crystal, case, theory, remark, C_Q(¹¹⁵In) [MHz]
InGaZnO4 in the amorphous state, "In atom (bonded to 6 O at 2.11 to 2.49 Å), defect-free, quenched sample 1", LAK on r2SCAN geometries, "such values missed their lab check, which had only other elements; a learned potential made the glass; the sign means little, as η is near 1", -156